CoRb₂CsO₄ [I4̄m2]
functional: DFT-PBEsol
formation energy: -1.20 eV per atom

ZnIn2SnO6 [R3]
functional: AM05
remark: doubtful: it includes the strain energy of another functional's geometry
formation energy: -1.63 eV per atom

CuCoIrW [F4̄3m], pressure: 6 GPa
functional: DFT-r2SCAN
electronic DOS in a window of about ±0.2 eV centered on the Fermi energy: 0.530 states/eV per atom
average Fermi velocity: 3.196 10⁵ m/s
spin polarization ratio near the Fermi energy: 65.75 %
largest local magnetic moment (spin contribution): 1.362 μB

La2NiS4 [Fmmm]
functional: DFT-r2SCAN
formation energy: -1.91 eV per atom

GaBSbAs [Pmm2]
functional: TPSS
reflectance (589 nm): 41.16 %
real part of the complex refractive index at 589 nm: 4.387
extinction coefficient κ (λ = 589 nm): 0.895
real part of the complex refractive index at 193 nm: 1.067
extinction coefficient κ (λ = 193 nm): 2.663

Pt₃Co₃MoTi [P4̄m2]
functional: EAM (force field)
remark: without LO-TO splitting
top zone-centre optical mode: 282 1/cm

Ag4SnSb [P4mm]
functional: DFT-r2SCAN
electronic DOS in a window of about ±0.2 eV centered on the Fermi energy: 0.282 states/eV per atom
isotropic shear modulus μ (Hill approximation): 15.15 GPa
Young's modulus (Voigt–Reuss–Hill average): 42.71 GPa
C11: 100.5 GPa
C12: 61.75 GPa
C13: 64.04 GPa

La₄SeS₃O₄ [Cm]
functional: DFT-PBEsol
average electron effective mass: 0.51 mₑ

CsTmS2 [P63/mmc]
functional: DFT (LDA)
electronic DOS in a window of about ±0.2 eV centered on the Fermi energy: 3.256 states/eV per atom
spin polarization ratio near the Fermi energy: -94.78 %
largest local magnetic moment (spin contribution): 1.630 μB

AgLi₂Sr [Cmcm]
functional: DFT-PBEsol
bulk elastic modulus: 22 GPa

Ni₂LaGe [Cmcm], -1.6% (001) biaxial strain
functional: DFT-r2SCAN
electronic DOS in a window of about ±0.2 eV centered on the Fermi energy: 0.729 states/eV per atom
energy relative to the unstrained structure: 4.086 meV/atom
average in-plane stress (tensile positive): -2.368 GPa

Pd₂Ti₂ZrHf [I4/mmm], I4/mmm ordering, 80% unlike pairs
functional: DFT-PBEsol
volume per atom: 17.3 A^3/atom

Sn4ZnTe5 [I4]
functional: PET-OMAD-S (machine-learned potential)
volume per atom: 29.4 A^3/atom

Pt₂SnZrSe₈ [C2/m]
functional: DFT (LDA)
remark: doubtful: it includes the strain energy of another functional's geometry
formation energy: -0.58 eV per atom

FeAgCu2 [I-4m2]
functional: DFT-r2SCAN
volume per atom: 13.3 A^3/atom

AlIr₄Ta₃ [P4/mmm]
functional: N12-SX
calculated bandgap energy: 0.00 eV

Zr3TaIn2C2 [P3m1]
functional: SevenNet-l3i5 (machine-learned potential)
bulk elastic modulus: 120 GPa

C6H6IP [P21/m], -2.4% uniaxial strain along [010], other dimensions held
functional: optB88-vdW
calculated minimum direct band gap: 2.634 eV

NiFe₂ [Cmcm]
functional: DFT (LDA)
volume per atom: 10.3 A^3/atom

ZnPt₂Ca₂ [Immm]
functional: MACE-MPA-0 (machine-learned potential)
isotropic shear modulus μ (Hill approximation): 33.58 GPa
Young's modulus (Voigt–Reuss–Hill average): 86.95 GPa
ν_VRH: 0.295
longitudinal wave speed cL in a polycrystal: 3.727 km s⁻¹
transverse elastic wave velocity in the polycrystal: 2.011 km s⁻¹
Debye temperature from elastic constants: 240.6 K

Sr2MgO2I2 [C2/m], +1% biaxial strain in the (001) plane
functional: DFT-HSE06
calculated bandgap energy: 4.52 eV

Al₂In₂STe₃ [P3m1]
functional: HSE06+D3(BJ)
calculated bandgap energy: 1.19 eV

V₂LaSi₂C [P4/mmm]
functional: r²SCAN+rVV10
remark: doubtful: it includes the strain energy of another functional's geometry
formation energy: -0.68 eV per atom

CdSnO2 [I-42d]
functional: DFT-PBEsol
volume per atom: 17.5 A^3/atom